Computed values

HgCd5S4Te2 [P3m1] was studied in MACE-MPA-0 (machine-learned potential), where its c44 equals 11.60 GPa, its ν_VRH equals 0.358, its longitudinal wave speed c_L in a polycrystal equals 3.338 km s⁻¹, its polycrystalline transverse sound velocity equals 1.570 km s⁻¹ and its θ_D from the mean sound velocity equals 169.9 K.